DFT results

W2IrPt (I4/mmm) was studied in MACE-MPA-0 (machine-learned potential) (remark: without LO-TO splitting), where its ω_max(Γ) equals 156 cm-1.
Ti2VSi2 (P4/mbm) was studied in r2SCAN (remark: without LO-TO splitting), where its ω_max(Γ) equals 492 cm-1.